[PET-MAD-S 1.6 (machine-learned potential)] InPd₃ [No. 59]: polycrystalline shear modulus in the Voigt-Reuss-Hill approximation = 31.85 GPa, aggregate Young's modulus Y (VRH) = 88.79 GPa, Poisson's ratio νH in the Hill approximation = 0.394, vL (polycrystal) = 4.022 km s⁻¹, transverse wave speed cT in a polycrystalline solid = 1.684 km s⁻¹, elastic Debye temperature θD = 224.8 K